DFT results

* GaAs (F-43m), As on Ga's site at the As core of the 90° Shockley partial, Burgers vector 1/6⟨112⟩, line along ⟨110⟩, glide plane (111), core structure: glide set, with the double-period reconstruction, one defect per 16.0 Å of line: r2SCAN meta-GGA nearest-neighbor distance of As in bulk, q = +1 2.55 Å, Löwdin charge of As in the bulk, charge state +1 0.22 e, local magnetic moment of As in the bulk host, charge state +1 (Hirshfeld partitioning) 0.07 μ_B